* InNbO3 (Fd-3m), (331) surface: DFT-r2SCAN specific surface energy 0.81 J m-2
* Zr₅CoSb₃ (#193), (10-10) surface plane: DFT-r2SCAN specific surface energy 1.08 J m-2
* Zr₄CuAl (#97), (321) surface plane: DFT-r2SCAN specific surface energy 1.91 J m-2
* Sn₅O₆ (#14), (110) surface plane: r2SCAN+rVV10 specific surface energy 0.70 J m-2
* Ti₂SiC (#194), (20-21) surface plane: DFT-r2SCAN specific surface energy 2.12 J m-2
* KLiZnO₂ (#12), (001) surface plane: DFT-r2SCAN specific surface energy 0.43 J m-2
* Y7Rh3 (P63mc), (10-12) surface: DFT-r2SCAN specific surface energy 1.10 J m-2
* BaBi3Fe3TiO12 (R3), (10-17) surface: r2SCAN+U specific surface energy 0.96 J m-2
* bcc sulfur hexafluoride, (310) surface plane: r2SCAN+rVV10 (remark: perhaps lowered by a distortion) specific surface energy 0.07 J m-2
* LiNbO3-type zinc metastannate, (10-14) surface plane: DFT-r2SCAN (remark: may be polar) specific surface energy 1.72 J m-2
* Hf2Zr2C3 (C2/m), (31-1) surface: DFT-r2SCAN specific surface energy 1.88 J m-2
* HfZr₄C₄ (#12), (001) surface plane: DFT-r2SCAN specific surface energy 2.02 J m-2
* Hf₂NiGa₃ (#8), (31-1) surface plane, no spin: DFT-r2SCAN specific surface energy 1.68 J m-2
* SrZnBr₄ (#88), (001) surface plane: DFT-r2SCAN specific surface energy 0.19 J m-2
* Sr2ThO4 (Pbam), (010) surface: DFT-r2SCAN specific surface energy 0.88 J m-2
* RuIn3 (P42/mnm), (111) surface: DFT-r2SCAN specific surface energy 1.08 J m-2